formula, symmetry, method, bulk modulus [GPa], measured
Rh2CuTi3, Cmmm, PET-OMat-S (machine-learned potential), 162, -
AsCd2P3Si2, C2, MACE-MPA-0 (machine-learned potential), 75, -
AuC2GaNb4, P-6m2, GGA-PBEsol, 204, -
Cs2F6PRb, Fm-3m, HSE, 32, -
Ga2S2Te, I4_1md, r²SCAN, 31, -
Nb2TaW2, I4/mmm, MACE-MPA-0 (machine-learned potential), 252, -
Ge11Si3, R3m, PET-OMAD-S (machine-learned potential), 69, -
YGa3O6, R3, GGA-PBEsol, 179, -
AgAu3Ni2, P4/mmm, EAM (force field), 140, -
Zr4TeSe3, I4mm, rVV10, 55, -
Cd2MgSeTe2, Imm2, GGA-PBEsol, 43, -
Rh6TaV, P4/mmm, PET-MAD-S 1.6 (machine-learned potential), 236, -
IrPt2Sn, P4/mmm, HSE, 252, -
Ag2AlInMgSr, C2/m, GGA-PBEsol, 53, -
I3KRb2, P-3m1, GGA-PBEsol, 11, -
SrCu2O2, I41/amd, GGA-PBEsol, 84, -
Mg6O8Zr, Fm-3m, GGA-PBEsol, 132, -
Ni4RhTa, F-43m, GGA-PBEsol, 263, -
LuN3W, R3c, GGA-PBEsol, 193, -
Ru3Ti2Al, P-3m1, r²SCAN, 230, -
AgGaSr, Imm2, GGA-PBEsol, 51, -
AsB5N2P2, Imm2, GGA-PBEsol, 210, -
BaO6PdSrZr, F-43m, GGA-PBEsol, 170, -
Hf3PtSe6Te2, P2/m, rVV10, 33, -
NiAs-type BaO, P63/mmc, GGA-PBEsol, 76, "BaO (halite, Fm-3m): bulk modulus 66.2 GPa (isothermal)"
PdNi2AgCu2, Cmmm, GGA-PBEsol, 135, -
Ge5C3, R3m, MACE-MPA-0 (machine-learned potential), 69, -
cesium hexafluoroosmate(V) (CsOsF6), R-3m, GGA-PBEsol, 13, -
C2VW, P31m, HSE, 315, -
Mo3Nb4Ti2, P-3m1, MACE-MPA-0 (machine-learned potential), 175, -
Ge3N8SiSn2, R3m, PET-OMat-S (machine-learned potential), 191, -
N2OZr2, I4/mmm, GGA-PBEsol, 157, -